Computed values

We ran r2SCAN+D3(BJ) on a sheet of MoSSe in R3m (1 layer) (remark: doubtful) and found that its hole effective mass m$_h$* harmonically averaged over directions is 3.902 mₑ.
When Co-site Ga in Co$_2$CuAl$_2$ in R$\bar{3}$m (1 out of 14) is calculated with SOGGA (remark: doubtful), the total spin magnetic moment of the cell is 14.12 Bohr magnetons.
When S-site As (site 2 of 5) in W$_2$MoS$_5$Te in P3m1 (1 out of 20) is calculated with HSE06+D3(BJ), the computed highest occupied to lowest unoccupied eigenvalue gap is 0.000 eV.
When the (11-20) surface of SrUO4 in R-3m (5.8 Å film) is calculated with HSE06, the surface energy σ is 0.88 J/m².
When Pb2Sn8Se5Te5 in P1 is calculated with HSE06, the computed largest spacing between adjacent energy levels near the Fermi level is 0.310 eV and the computed highest occupied to lowest unoccupied eigenvalue gap is 0.310 eV.
When the (100) face of Ti$_2$Ta$_2$Zn in Fmmm (thickness t = 3.5 Å) is calculated with HSE06 (remark: doubtful), the electronic DOS in a window of about ±0.2 eV centered on the Fermi energy is 0.878 states/eV per atom.
We ran PBEsol on the (11-20) surface of Cr2GaC in R-3m (7.1 Å film) and found that its nearest-neighbor distance averaged over all atoms is 2.085 Å, its separation of the film's two opposite outermost atomic planes is 5.687 Å and its smallest interatomic separation is 1.890 Å.
When neutral Hf on the Ga site in Hf$_3$Ti$_7$Ga$_3$Sb$_3$ in P$\bar{6}$2m (32 atoms per supercell) is calculated with TM, the electronic DOS in a window of about ±0.4 eV centered on the Fermi energy is 0.843 states/eV per atom.